According to rev-vdW-DF2//r2SCAN+rVV10, the reaction MoO2Cl2 → MoO2Cl* + Cl* at a full inhibitor layer of methanethiol (bound by MeSH → CH3S* + ½ H2; 7.8 per nm²), less one molecule per cell, on bare (110) face of molybdenum (cell footprint 1.54 nm²) (remark: not checked against measurements; a product has no bond to the surface, and might desorb; its electronic state is in doubt) has a reaction energy from the separated reactants to the adsorbed products of -0.43 eV. At the rev-vdW-DF2 level, the reaction Ta((CH3)3CN)(N(CH3)2)3* + H* → Ta((CH3)3CN)(N(CH3)2)2* + HN(CH3)2* on N-terminated ε-TaN(10-11) (remark: this method puts whole depositions too far uphill) shows a reaction energy at infinite separation of the adsorbed species of -1.08 eV. At the r2SCAN+rVV10 level, the ligand transfer F* + AlCl(CH3)2 → Cl* + AlF(CH3)2, which hands Cl to a top Zn atom (originally bonded to 5 F) on ZnF$_{2}$ (110) (simulation cell with a 1.65 nm² cross-section parallel to the surface) (remark: not checked against measurements; the product has a lower form) shows a ΔE$_{rxn}$ (separated reactants → separated products) of 0.16 eV and a desorption energy of the volatile product of 2.06 eV. According to rev-vdW-DF2, Al(acac)Cl2* → AlCl2* + acac* on the Al/Ir-terminated IrAl(110) surface (acac: acetylacetonate) (remark: this method puts whole depositions too far uphill) has a reaction energy at infinite separation of the adsorbed species of 0.51 eV. According to HSE06-D3(BJ)//r2SCAN+rVV10, the reaction [C2H5O]* + Mo(cht)(CO)3 → [C2H5O]Mo(cht)(CO)2* + CO (Mo(cht)(CO)3 = tricarbonyl(cycloheptatriene)molybdenum) at a full inhibitor layer of ethanol (bound by EtOH + OH* → C2H5O* + H2O; 5.4 per nm²) on OH-terminated amorphous Al$_{2}$O$_{3}$ (7.2 OH nm⁻²) (cell footprint 1.11 nm²) (remark: not checked against measurements; one patch of a glass that a learned potential made; the separated products may be too high; the slab has a lower form) has a ΔE$_{rxn}$ (separated reactants → separated products) of 1.51 eV. According to RPBE//rev-vdW-DF2, the reaction MoCl2* + H* → MoCl* + HCl* on Si-terminated tetragonal MoSi2(112) (remark: this method puts whole depositions too far uphill) has a reaction energy at infinite separation of the adsorbed species of 1.36 eV. According to rev-vdW-DF2, the surface reaction N(CH$_{3}$)$_{3}$_ads → CH$_{3}$N(CH$_{2}$)CH$_{3}$_ads + H_ads on single-crystal Rh(111) (remark: not checked against measurements) has a reaction energy at infinite separation of the adsorbed species of -0.17 eV. At the r2SCAN+rVV10 level, the etch step (*Si)2SiF2 → the surface without it + SiF2(g) (SiF2 leaving; once the site has reacted with 1 F2) on Si(111) terminated with one F per outermost Si atom (simulation cell with a 1.15 nm² cross-section parallel to the surface) (remark: not checked against measurements; an adsorbed atom starts beneath the surface; other bonds change too) shows a reaction energy to the adsorbed products, before desorption of 2.44 eV. At the optB88-vdW//r2SCAN+rVV10 level, the reaction Hf(OtBu)4 → C16H35HfO4* + H* (by C-H scission; Hf(OtBu)4 = tetrakis(tert-butoxo)hafnium) at a full inhibitor layer of butanethiol (bound by BuSH → C4H9S* + ½ H2; 6.1 per nm²), less one molecule per cell, on bare (111) face of copper (cell footprint 1.48 nm²) (remark: not checked against measurements; a surface atom is drawn up, over an unknown barrier) shows a reaction energy from the separated reactants to the adsorbed products of 0.59 eV. At the PBE0-D3(BJ) on r2SCAN+rVV10 geometries level, the reaction Si-O + HF → Si-F + H-O of one molecule with one Si-O bond in organosilicate glass (SiCOH) with CH3/Si = 1 (Si$_{22}$C$_{22}$O$_{33}$H$_{66}$ model) (minimum over the sampled bonds of this type) (remark: the same calculation in r2SCAN+rVV10 missed its lab check on reaction energies; the glass is a bond-switching model) shows an energy of reaction from the separated gas molecule and glass, negative when energetically favored of -0.71 eV. At the PBE0-D3(BJ) on r2SCAN+rVV10 geometries level, the reaction Si-CH3 + NH3 → Si-NH2 + CH4 of one molecule with one Si-CH3 bond in a-SiC:H with 42 at.% H (modeled as Si$_{40}$C$_{44}$H$_{60}$) (at one typical 1.89 Å bond of the attacked SiC4 unit, leaving-group C attached to 3 H and 1 Si, its other bonds at 111°, 111° and 112° to this one) (remark: the same calculation in r2SCAN+rVV10 missed its lab check on reaction energies; the glass is a bond-switching model) shows an energy of reaction (referenced to the free gas and pristine glass, with the byproduct desorbed to the gas phase, negative when favorable) of -0.66 eV. According to r2SCAN+rVV10, the reaction In(CH3)2* → InCH3* + CH3* (decomposition of an adsorbed fragment; the group's CH3 moves to a surface Ga atom that is three or more bonds from its site, and its In atom bonds to a surface N atom that is two bonds from its site) at two bonded surface atoms (Ga-H and N-In(CH3)2) on otherwise clean GaN(10-10) (1.32 nm² cell) (remark: not checked against measurements; the surface rearranged as it relaxed) has a reaction energy ΔE of -0.28 eV and a reaction energy for forming the product at the most favourable site found of -0.68 eV. According to RPBE//rev-vdW-DF2, the surface reaction Ta(CH$_{3}$)Br$_{4}$_ads → TaBr$_{4}$_ads + CH$_{3}$_ads on Al$_{3}$Ta(110), Al termination (remark: this method puts whole depositions too far uphill) has a reaction energy at infinite separation of the adsorbed species of -0.99 eV. According to r2SCAN+rVV10//rev-vdW-DF2, the surface reaction RuF_ad → Ru_ad + F_ad on O/Ru(0001) (O precoverage 11.8 atoms nm⁻²) (1.02 nm² of surface per periodic cell) (remark: this method puts whole depositions too far uphill; the products may have a lower form, or attract) has a reaction energy at infinite separation of the adsorbed species of 1.03 eV. At the r2SCAN+rVV10 level, the reaction [C5H7O2]* + Ru(EtCp)2 → EtCp* + [C5H7O2]Ru(EtCp)* (Ru(EtCp)2 = bis(ethylcyclopentadienyl)ruthenium) at a full inhibitor layer of acetylacetone (enol) (bound by Hacac + OH* → C5H7O2* + H2O; 2.8 per nm²) on Cu$_{2}$O(100) with 5.6 bridging OH/nm² (model of native copper oxide) (cell footprint 1.43 nm²) (remark: not checked against measurements) shows a reaction energy from the separated reactants to the adsorbed products of 1.86 eV. According to r2SCAN+rVV10//rev-vdW-DF2, the surface reaction CH$_{3}$CH(CH$_{2}$)OH_ads → CH$_{2}$CH(CH$_{2}$)OH_ads + H_ads on single-crystal Ir(111) (remark: not checked against measurements) has a reaction energy at infinite separation of the adsorbed species of -0.45 eV.